Calculated properties

Formula & Symmetry & Method & Energy relative to the P-6m2 ordering with 0% unlike pairs [meV/atom] \\
\hline
MoSeTe & P3m1 & PBE+D3(BJ) & -0.270 \\